At the Boltzmann equation in PET-OMat, on a structure that the potential relaxed and DFT didn't level, Pt₂Y₅O₁₂ (space group C2/m) (temperature: 300) (remark: without scattering by electrons or spins; metallic, and in good metals electrons carry most of the heat; the lattice part leaves out scattering by electrons, so may be too high) shows a κ_lat along the b axis at room temperature from the phonon Boltzmann equation with a machine-learned potential of 9.71 W/(m K) and a lattice contribution to the c-axis thermal conductivity at room temperature from Boltzmann transport theory with a machine learning potential (MLP) of 5.17 W/(m K).
At the Boltzmann equation in PET-OMat, on a structure that the potential relaxed and DFT didn't level, VCuSbO₆ (space group Pc) (temperature: 300) (remark: without scattering by spins) shows a κ_lat along the b axis at room temperature from the phonon Boltzmann equation with a machine-learned potential of 3.36 W/(m K) and a lattice contribution to the c-axis thermal conductivity at room temperature from Boltzmann transport theory with a machine learning potential (MLP) of 3.71 W/(m K).
According to Boltzmann equation in PET-OMat, on a structure that the potential relaxed and DFT didn't, SnMnZnO₄ (space group P4₁22) (temperature: 300) (remark: without scattering by spins) has a κ_lat along the b axis at room temperature from the phonon Boltzmann equation with a machine-learned potential of 3.95 W/(m K) and a lattice contribution to the c-axis thermal conductivity at room temperature from Boltzmann transport theory with a machine learning potential (MLP) of 4.97 W/(m K).
According to Boltzmann equation in PET-OMat, on a structure that the potential relaxed and DFT didn't, NbFeO₄ (space group C2/m) (temperature: 300, grain: 50) (remark: without scattering by spins) has a κ_lat along the b axis at room temperature from the phonon Boltzmann equation with a machine-learned potential of 10.59 W/(m K), a lattice contribution to the c-axis thermal conductivity at room temperature from Boltzmann transport theory with a machine learning potential (MLP) of 6.78 W/(m K) and an average lattice thermal conductivity at room temperature for a grain size of 50 nm (BTE, machine-learning potential) of 4.36 W/(m K).
According to Boltzmann equation in PET-MAD, on a structure that the potential relaxed and DFT didn't, YNiAl4 (space group Cmcm) (temperature: 300) (remark: without scattering by electrons; metallic, and in good metals electrons carry most of the heat; the lattice part leaves out scattering by electrons, so may be too high) has a κ_lat along the b axis at room temperature from the phonon Boltzmann equation with a machine-learned potential of 5.73 W/(m K) and a lattice contribution to the c-axis thermal conductivity at room temperature from Boltzmann transport theory with a machine learning potential (MLP) of 6.79 W/(m K).
At the Boltzmann equation in PET-OMat, on a structure that the potential relaxed and DFT didn't level, SrNi4O8 (space group R-3m) (temperature: 300, grain: 50) (remark: without scattering by spins) shows a κ_lat along the b axis at room temperature from the phonon Boltzmann equation with a machine-learned potential of 7.32 W/(m K), a lattice contribution to the c-axis thermal conductivity at room temperature from Boltzmann transport theory with a machine learning potential (MLP) of 3.83 W/(m K) and an average lattice thermal conductivity at room temperature for a grain size of 50 nm (BTE, machine-learning potential) of 4.59 W/(m K).
At the Boltzmann equation in PET-OMat, on a structure that the potential relaxed and DFT didn't level, Gd₄O₄Se₃ (space group Amm2) (temperature: 300) (remark: without scattering by spins) shows a κ_lat along the b axis at room temperature from the phonon Boltzmann equation with a machine-learned potential of 5.88 W/(m K) and a lattice contribution to the c-axis thermal conductivity at room temperature from Boltzmann transport theory with a machine learning potential (MLP) of 2.18 W/(m K).
At the Boltzmann equation in PET-OMat, on a structure that the potential relaxed and DFT didn't level, V₂SiO₄ (space group Fd3̄m) (temperature: 300) (remark: without scattering by spins) shows a κ_lat along the b axis at room temperature from the phonon Boltzmann equation with a machine-learned potential of 26.32 W/(m K) and a lattice contribution to the c-axis thermal conductivity at room temperature from Boltzmann transport theory with a machine learning potential (MLP) of 26.32 W/(m K).
At the Boltzmann equation in PET-OMat, on a structure that the potential relaxed and DFT didn't level, Fe₂BeO₄ (space group Pnma) (temperature: 300) (remark: without scattering by spins) shows a κ_lat along the b axis at room temperature from the phonon Boltzmann equation with a machine-learned potential of 10.84 W/(m K) and a lattice contribution to the c-axis thermal conductivity at room temperature from Boltzmann transport theory with a machine learning potential (MLP) of 12.87 W/(m K).
At the Boltzmann equation in PET-OMat, on a structure that the potential relaxed and DFT didn't level, Sr2Co(SO3)3 (space group P-1) (temperature: 300) (remark: without scattering by spins) shows a κ_lat along the b axis at room temperature from the phonon Boltzmann equation with a machine-learned potential of 0.71 W/(m K) and a lattice contribution to the c-axis thermal conductivity at room temperature from Boltzmann transport theory with a machine learning potential (MLP) of 1.04 W/(m K).
According to Boltzmann equation in PET-OMat, on a structure that the potential relaxed and DFT didn't, Ir₂PdF₉ (space group P321) (temperature: 300) (remark: without scattering by electrons or spins) has a κ_lat along the b axis at room temperature from the phonon Boltzmann equation with a machine-learned potential of 1.84 W/(m K) and a lattice contribution to the c-axis thermal conductivity at room temperature from Boltzmann transport theory with a machine learning potential (MLP) of 3.04 W/(m K).
According to Boltzmann equation in PET-OMat, on a structure that the potential relaxed and DFT didn't, Gd₂NaTe₃ (space group Immm) (temperature: 300) (remark: without scattering by electrons or spins; metallic, and in good metals electrons carry most of the heat; the lattice part leaves out scattering by electrons, so may be too high) has a κ_lat along the b axis at room temperature from the phonon Boltzmann equation with a machine-learned potential of 7.22 W/(m K) and a lattice contribution to the c-axis thermal conductivity at room temperature from Boltzmann transport theory with a machine learning potential (MLP) of 3.51 W/(m K).